{"compound": "O vacancy with 2 N in place of 2 O beside it near the interface of amorphous Al2O3 on β-Ga2O3(-201)", "system": "1.1 Å into β-Ga2O3 from interface 1", "method": "HISS", "remark": "one site in one model; the defect moves or rebonds away from this site; includes a wider rearrangement of the stack; the same calculation in HSE06 missed its lab check", "(+1/0) trap energy level above the β-Ga2O3 valence band (E_T − E_V) [eV]": 3.38}
{"compound": "an O vacancy near the interface of amorphous SiO2 on β-Ga2O3(-201)", "system": "2.9 Å into the β-Ga2O3 from interface 1, at a site bonded to 4 Ga", "method": "TASK", "remark": "one site in one model; a metastable level in HSE06; the same calculation in HSE06 missed its lab check", "(+1/0) trap energy level above the β-Ga2O3 valence band (E_T − E_V) [eV]": 1.78, "(0/-1) trap energy level above the β-Ga2O3 valence band (E_T − E_V) [eV]": 3.68}